{"formula": "rhombohedral Cd₄HgSe₅ (112̄0) surface", "sg": "R3m", "case": "4.3 Å film", "xc": "HSE", "electron affinity [eV]": 3.6}
{"formula": "monoclinic InAl₄P₂As₃ (010) surface", "sg": "Cm", "case": "6.0 Å film", "xc": "r²SCAN", "electron affinity [eV]": 4.9}
{"formula": "CsRbBr2F2", "sg": "I4mm", "case": "(100) surface, 6.2 Å film", "xc": "r²SCAN+D3(BJ)", "electron affinity [eV]": 3.6}
{"formula": "orthorhombic CdZnO₂ (010) surface", "sg": "Pna2₁", "case": "13.7 Å film", "xc": "GGA-PBEsol", "electron affinity [eV]": 5.4}
{"formula": "monoclinic Sc₃NO₃ (010) surface", "sg": "P2₁/m", "case": "4.7 Å film", "xc": "HLE16", "electron affinity [eV]": 4.1}
{"formula": "rhombohedral Li₃CuCl₄ (112̄0) surface", "sg": "R3m", "case": "7.6 Å film", "xc": "r²SCAN", "electron affinity [eV]": 2.1}
{"formula": "rhombohedral Tl₂O (thallium(I) oxide)", "sg": "R3̄m", "case": "2D sheet, 2 layers", "xc": "rev-vdW-DF2", "electron affinity [eV]": 4.0}
{"formula": "monoclinic In₂Ga₂AlN₅ (100) surface", "sg": "C2", "case": "11.1 Å film", "xc": "MS1", "electron affinity [eV]": 3.6}
{"formula": "monoclinic ZnGePAs (010) surface", "sg": "Cc", "case": "15.7 Å film", "xc": "WC", "electron affinity [eV]": 4.6}
{"formula": "hexagonal cadmium telluride (101̄0) surface", "case": "4.0 Å film", "xc": "r²SCAN", "electron affinity [eV]": 3.4, "measured": "CdTe (zinc blende, F-43m): electron affinity = 4.28 eV (300 K)"}
{"formula": "NaO", "sg": "Immm", "case": "(010) surface, 4.8 Å film", "xc": "r²SCAN", "electron affinity [eV]": 1.7}
{"formula": "monoclinic HfSSe", "sg": "C2/m", "case": "2D sheet, 2 layers", "xc": "vdW-DF-cx", "electron affinity [eV]": 5.2}
{"formula": "orthorhombic MgSn₂O₃", "sg": "Pmmn", "case": "2D sheet, 1 layer", "xc": "r²SCAN+rVV10", "electron affinity [eV]": 2.7}
{"formula": "monoclinic CsSnFBr₂ (010) surface", "sg": "P2₁/m", "case": "13.1 Å film", "xc": "vdW-DF3-opt1", "remark": "doubtful: the cells may differ in a second way, such as a distortion that only some of them made, so their differences needn't come from the stated change", "electron affinity [eV]": 2.6}
{"formula": "monoclinic ZrO2", "sg": "P21/c", "case": "(001) surface, 10.4 Å film", "xc": "WC", "electron affinity [eV]": 3.5, "measured": "ZrO2 (phase not stated): electron affinity = 2.5 eV"}
{"formula": "cubic SrPo (strontium polonide)", "sg": "Fm3̄m", "case": "(110) surface plane, 11.9 Å film", "xc": "mTASK", "electron affinity [eV]": 0.9}